Compound; Case; Method; Remark; Log10 of the equilibrium fractional coverage by the intact molecule, ignoring reactions (250 °C)
amorphous HfO2 with 6.7 OH per nm²; "H2O adsorbed on a full inhibitor layer of bis(dimethylamino)dimethylsilane (bound by SiMe2(NMe2)2 + H* → SiC4H12N* + C2H7N; 1.7 per nm²), 1.19 nm² cell, gas at 10 Pa"; transition-state theory on optB88-vdW//r2SCAN+rVV10; "r2SCAN+rVV10 missed its lab check on layers' densities and losses; one patch of a glass that a learned potential made"; -5.8